DFT results

With PBEsol, we obtain for amorphous solid Ta54Ti36N10 (prepared by the melt-quenching technique) (remark: a learned potential made the glass) a density d of 11.9 g/cm³.

Calculations on Si on In's site next to a vacancy of P in zinc-blende InP (space group F-43m) (charge +1, spin 1/2, about Cs symmetry, nucleus: P with 4 In at 2.55 to 2.57 Å, 6.28 Å from the atom with the most spin, mean of 2 alike) with DD-PBE0 on HSE06 geometries (remark: the isotropic part lacks core polarization) yield an isotropic hfcc a(³¹P) of 33.9 MHz and a ³¹P anisotropic hyperfine coupling constant b (A∥ = a + 2b) of 6.30 MHz.